Formula, Space group, System, Theory, C44 [GPa]
PtPd, P4/mmm, on the lattice of PtAu, PET-OMAD-S (machine-learned potential), 39.30